Computed values

monoclinic ordered Sr₀.₇₅Ca₁.₂₅As [C2] by DFT-r2SCAN => cell volume per atom 29.4 Å³/atom
rhombohedral TlAu₂Sb [R3̄m] by PET-OMAD-S (machine-learned potential) => ΔH_f 0.06 eV per atom